Computed values

| formula | space group | case | functional | remark | result |
|---|---|---|---|---|---|
| CH$_{2}$C(CH$_{2}$)NC(CH$_{2}$)N surface species on NiSi(010) with Ni and Si in the outermost layer (axis lengths b < a < c) | - | - | RPBE//rev-vdW-DF2 | the same calculation in rev-vdW-DF2 missed its lab check; the surface itself rearranges | E$_{f}$ [CH$_{4}$(g)/NH$_{3}$(g)/H$_{2}$(g) reference] 7.14 eV |
| amorphous In-Ga-Zn oxide (In:Ga:Zn = 1:4:1) | - | Ga atom (bonded to 3 O and 1 H; to 4 O without the defect; 1.76 Å from the defect) at an O vacancy holding one H (charge +1; as H on metal; the missing O was bonded to 1 In and 2 Ga; nearest metals Ga at 1.8 Å, Ga at 1.9 Å, In at 2.4 Å, Ga at 3.2 Å and Ga at 3.5 Å) | r2SCAN meta-GGA | such values missed their lab check; a learned potential made the glass | ⁷¹Ga C_Q 23.9 MHz; asymmetry parameter η of the electric field gradient tensor 0.27 |
| 4H-SiC | P6$_{3}$mc, no. 186 | O-Mg pair (O$_{i}$–Mg$_{Si}$), minimum-energy configuration at every charge state | DD-r²SCAN | not checked against measurements | acceptor level (-/0) above E$_{v}$ 0.93 eV; pressure coefficient of ε(0/-1) − E$_{V}$ 6 meV/GPa; rate of change with pressure of E$_{C}$ − E$_{T}$ for the (0/-1) level -3 meV/GPa |
| RhAl | Pm-3m, no. 221 | Sb diffusing by the vacancy mechanism, Al-site substitutional–vacancy pair, vacancy also on the Al site | RPBE on r²SCAN geometries | the same calculation in r2SCAN missed its lab check; an upper bound | activation energy of diffusion at a fixed vacancy concentration 1.42 eV |